PbCd2S3 (space group Imm2) (+3% uniaxial strain along [001]) was studied in r2SCAN (remark: without LO-TO splitting), where its highest zone-center phonon equals 286 cm⁻¹.
La2PdZnAs2O2 (space group P-4m2) was studied in PBEsol, where its elastic constant C33 equals 88.73 GPa, its elastic constant C44 equals 35.71 GPa, its Poisson's ratio (Hill average) equals 0.317, its longitudinal speed of sound in a polycrystal equals 4.253 km/s, its transverse speed of sound in a polycrystal equals 2.204 km/s and its elastic Debye temperature equals 279.8 K.